{"compound": "ordered Mg0.5Cd0.5S", "space_group": "P-4m2", "system": "Cu_Mg defect, 1/8 substitution", "method": "r2SCAN meta-GGA", "substitution energy [eV]": 3.47}
{"compound": "keatite (SiO2)", "system": "F_O defect (site 1 of 3), 1/24 substitution", "method": "MS-PBEl", "remark": "doubtful: it includes the strain energy of another functional's geometry", "substitution energy [eV]": 2.86}
{"compound": "Mg3Pt12Ge", "space_group": "P4/mmm", "system": "Cu_Mg defect (site 1 of 2), 1/6 substitution", "method": "SevenNet-0 (machine-learned potential)", "substitution energy [eV]": 2.01}
{"compound": "ordered Cd0.75Hg0.25Te", "space_group": "Amm2", "system": "Se_Te defect (next to 4 Cd), 1/16 substitution", "method": "DFT (PBEsol)", "substitution energy [eV]": -0.29}
{"compound": "V2MoAu", "space_group": "P4/mmm", "system": "Zn_Au defect, 1/8 substitution", "method": "WC", "remark": "doubtful: it includes the strain energy of another functional's geometry", "substitution energy [eV]": 0.07}
{"compound": "TiTaC", "space_group": "R3m", "system": "Sn_Ta defect (site 1 of 2), 1/8 substitution", "method": "DFT (PBEsol)", "substitution energy [eV]": 2.54}
{"compound": "YRh2Zn3", "space_group": "P6/mmm", "system": "Li substituting for Zn, 1 in 18", "method": "r2SCAN+SOC", "remark": "doubtful: it includes the strain energy of another functional's geometry", "substitution energy [eV]": 0.60}
{"compound": "titanite-type CaGe2O5", "space_group": "C2/c", "system": "Zn substituting for Ca, 1 in 4", "method": "MACE-MPA-0 (machine-learned potential)", "substitution energy [eV]": 4.52}
{"compound": "B2 PdIn", "system": "Sn_Pd defect, 1/16 substitution", "method": "HSE06 hybrid DFT", "remark": "doubtful: it includes the strain energy of another functional's geometry", "substitution energy [eV]": 2.75}
{"compound": "Ti3PtC2", "space_group": "P63/mmc", "system": "N_C defect, 1/16 substitution", "method": "HSE06 hybrid DFT", "substitution energy [eV]": -1.83}
{"compound": "Ta3Si5C8", "space_group": "Pm", "system": "In_Si defect (site 3 of 5), 1/10 substitution", "method": "BEEF-vdW", "remark": "doubtful: it includes the strain energy of another functional's geometry", "substitution energy [eV]": 1.44}
{"compound": "TaMoTe4", "system": "Sb substituting for Te (site 2 of 4) in a sheet, 1 in 24", "method": "HSE06 hybrid DFT", "remark": "doubtful: it includes the strain energy of another functional's geometry", "substitution energy [eV]": 1.10}